1. cubic CuSn2 intermetallic [Fm-3m]: r²SCAN (remark: doubtful) density of states within about 0.2 eV of the Fermi level 0.448 states/eV per atom, mean Fermi velocity 11.48 10⁵ m/s
2. cubic Au2Al intermetallic [Fm-3m]: r²SCAN density of states within about 0.2 eV of the Fermi level 0.317 states/eV per atom, mean Fermi velocity 13.72 10⁵ m/s, shear modulus (Hill average) 18.99 GPa, Young's modulus (Hill average) 54.09 GPa, elastic constant C11 138.9 GPa, elastic constant C12 109.8 GPa
3. tetragonal silver manganese lead telluride Ag2MnPbTe4 [I-42m]: PBEsol+SOC density of states within about 0.2 eV of the Fermi level 0.416 states/eV per atom, largest spin moment on one atom 3.913 μB, largest orbital moment on one atom, in size 0.044 μB
4. monoclinic Y2Sc2Se3S [Pm], -1% (001) biaxial strain: LDA density of states within about 0.2 eV of the Fermi level 0.286 states/eV per atom, energy relative to the unstrained cell 1.977 meV/atom, mean in-plane stress, positive in tension -1.566 GPa